Q: What does r²SCAN give for B$_2$Fe$_6$Mn (Immm, #71)?
A: The formation energy is 0.0 eV per atom.

Task: estimate the HSE result for CSW (P6$_3$mc, #186).
Answer: formation energy 0.1 eV per atom

Task: estimate the HSEsol result for Be$_4$O$_5$Zn (Cmc2$_1$, #36).
Answer: formation energy -2.6 eV per atom

Q: What does r²SCANh give for zircon-type BNbO$_4$?
A: The formation energy is -2.8 eV per atom.

Task: estimate the r²SCAN result for HoLi$_2$Te$_4$Y (P2/m, #10).
Answer: formation energy -1.5 eV per atom

Task: estimate the r²SCAN+rVV10 result for B$_8$EuF$_{32}$Mg$_3$ (P1, #1).
Answer: formation energy -3.3 eV per atom

Q: What does r²SCAN give for BaB5C2N2H3 (Pc)?
A: The formation energy is -0.7 eV per atom.

Q: What does r²SCAN+rVV10 give for Ba$_{12}$MoP$_{11}$Sn$_3$Zn (P1, #1)?
A: The formation energy is -0.9 eV per atom.

Q: What does r²SCAN give for Co$_5$Pt$_4$ (Cmcm, #63)?
A: The formation energy is -0.1 eV per atom.

Q: What does r²SCAN+rVV10 give for SbSrY (P4/nmm, #129)?
A: The formation energy is -1.0 eV per atom.

Task: estimate the r²SCAN+rVV10 result for ClO$_5$YZr$_2$ (P2$_1$/c, #14).
Answer: formation energy -3.7 eV per atom

Q: What does r²SCAN give for CaMg3O4 (Cmmm)?
A: The formation energy is -2.9 eV per atom.

Task: estimate the r²SCAN+rVV10 result for CdGeIn$_{10}$Se$_6$Te$_{12}$ (P1, #1).
Answer: formation energy -0.4 eV per atom

Q: What does r²SCAN give for LiSi$_3$Y$_4$ (I4/mcm, #140)?
A: The formation energy is -0.7 eV per atom.

Q: What does r²SCAN give for O$_3$RhSc (Ibca, #73)?
A: The formation energy is -2.2 eV per atom.

Task: estimate the r²SCAN+rVV10 result for In4Se3 (Pnnm).
Answer: formation energy -0.6 eV per atom

Q: What does r²SCAN+D4 give for Ag$_{14}$Br$_{18}$HLi$_3$ (P31m, #157) (nonmagnetic calculation)?
A: The formation energy is -0.6 eV per atom.

Task: estimate the r²SCAN+U result for Ir$_2$Ni$_{37}$O$_{40}$ (P$\bar{1}$, #2).
Answer: formation energy -1.2 eV per atom

Q: What does r²SCAN give for GeLi$_4$Mg$_2$S$_8$Si$_3$Te$_4$ (P1, #1)?
A: The formation energy is -0.9 eV per atom.

Task: estimate the r²SCAN result for BiO$_{32}$Sb$_{12}$Ta$_3$ (P1, #1).
Answer: formation energy -1.8 eV per atom

Q: What does r²SCAN give for Sc4C2SbHF (P63mc)?
A: The formation energy is -1.3 eV per atom.

Q: What does r²SCAN give for BeCu$_2$SiTe$_4$ (Pc, #7)?
A: The formation energy is -0.2 eV per atom.

Task: estimate the r²SCAN result for BaCN$_2$ (R3c, #161).
Answer: formation energy -0.9 eV per atom
Measurements on BaCN2 (phase not stated) find a formation enthalpy of -63.8 kcal/mol (298 K).

Q: What does r²SCAN give for Zr$_8$C$_4$N$_4$H (Imm2, #44) (nonmagnetic calculation)?
A: The formation energy is -1.3 eV per atom.

Task: estimate the r²SCAN result for Pt4In (P4/mmm).
Answer: formation energy -0.3 eV per atom

Task: estimate the r²SCAN+U result for Ca$_8$Ni$_{15}$O$_{40}$Si (Cm, #8).
Answer: formation energy -1.5 eV per atom

Q: What does r²SCAN give for Al$_2$BeN$_4$Sn (Pmn2$_1$, #31)?
A: The formation energy is -1.0 eV per atom.

Q: What does r²SCAN give for Ag$_2$HfZr (P4mm, #99)?
A: The formation energy is -0.1 eV per atom.

Task: estimate the r²SCAN result for AsLaORh (P4/nmm, #129).
Answer: formation energy -2.2 eV per atom

Task: estimate the r²SCAN result for AlReZn$_5$ (Immm, #71).
Answer: formation energy -0.1 eV per atom

Task: estimate the r²SCAN+rVV10 result for O$_7$Sr$_2$Ta$_2$ (Fd$\bar{3}$m, #227).
Answer: formation energy -3.3 eV per atom

Q: What does r²SCAN+rVV10 give for CsRbBeSiTe4 (C2)?
A: The formation energy is -0.7 eV per atom.